{"compound": "1T-CoTe2(0001) slab", "system": "outermost layer Te, subsurface Co", "method": "r²SCAN+rVV10", "outward shift δz of outer Te atoms with respect to mid-slab [Å]": 0.04}
{"compound": "alpha-SnPdYb(10-10) slab", "system": "outermost layer a half layer of SnPdYb, subsurface Sn", "method": "r²SCAN", "outward shift δz of outer Sn atoms with respect to mid-slab [Å]": 0.02, "outward shift δz of outer Pd atoms with respect to mid-slab [Å]": -0.27, "outward shift δz of outer Yb atoms with respect to mid-slab [Å]": -0.23}
{"compound": "HfRh3", "space_group": "Pm-3m", "system": "(111) surface, ending in HfRh3 over HfRh3", "method": "r²SCAN", "outward shift δz of outer Rh atoms with respect to mid-slab [Å]": -0.05, "outward shift δz of outer Hf atoms with respect to mid-slab [Å]": -0.11}
{"compound": "Fe2MnGa", "space_group": "I4/mmm", "system": "(112) surface, ending in Fe2MnGa over Fe2MnGa", "method": "r²SCAN", "outward shift δz of outer Ga atoms with respect to mid-slab [Å]": 0.16, "outward shift δz of outer Mn atoms with respect to mid-slab [Å]": 0.16, "outward shift δz of outer Fe atoms with respect to mid-slab [Å]": -0.10}